Calculated properties

Calculations on the (001) Au5Cu4Ga2 surface (C2/m) (9.6-Å-thick slab) with HSE06 hybrid DFT yield a vacuum work function of 4.64 eV.
With HSE06 hybrid DFT, we obtain for the (010) La3Ni4Ga2 surface (C2/m) (4.2-Å-thick slab) a vacuum work function of 2.77 eV.
With MVS, we obtain for the (110) surface of NbMo2 (I4/mmm) (13.4 Å film) a vacuum work function of 4.52 eV.
With SCAN+rVV10, we obtain for the (101) surface of Ba2Sr4Bi3O2 (I4/mmm) (14.9 Å film) a vacuum work function of 2.92 eV.
Calculations on the (110) L21 ScCu2Ga surface (10.8-Å-thick slab) with TASK yield a vacuum work function of 3.59 eV.
Calculations on the (110) surface of InTeS (Cmcm) (11.3 Å film) with DFT (PBEsol) yield a vacuum work function of 4.95 eV.
Calculations on the (100) surface of Pt2Cu5Ge (Pbam) (5.2 Å film) with DFT (PBEsol) yield a vacuum work function of 4.65 eV.
Calculations on the (11-20) Ti2CoAl surface (R3m) (4.3-Å-thick slab) with r2SCAN meta-GGA (remark: doubtful) yield a vacuum work function of 3.64 eV.
With BEEF-vdW, we obtain for the (001) BaMg2Au surface (Cmcm) (4.2-Å-thick slab) a vacuum work function of 3.16 eV.
With v2-sregTM, we obtain for the (100) surface of CaMgBi (I4/mmm) (9.0 Å film) a vacuum work function of 3.68 eV.
Calculations on the (001) Ti2NbSi6 surface (C222) (13.1-Å-thick slab) with HSE06 hybrid DFT yield a vacuum work function of 3.79 eV.
Calculations on the (101) surface of Ta5Cu4Ge4 (I4/m) (6.9 Å film) with r2SCAN meta-GGA yield a vacuum work function of 4.32 eV.
Calculations on the (110) La2AlSi surface (P2_1/m) (10.0-Å-thick slab) with HISS yield a vacuum work function of 2.73 eV.
With HSE06 hybrid DFT, we obtain for a (010) film of IrRhAl4 (thickness ≈ 7 Å, indices referred to the ordered cell, Co substituted for the outermost Al) a vacuum work function of 4.38 eV.
Calculations on the (10-10) Ti2Co3Si surface (P6_3/mmc) (4.1-Å-thick slab) with r2SCAN+rVV10 yield a vacuum work function of 4.22 eV.
With DFT (PBEsol), we obtain for the (101) VPt4 surface (I4/m) (9.8-Å-thick slab) a vacuum work function of 5.21 eV.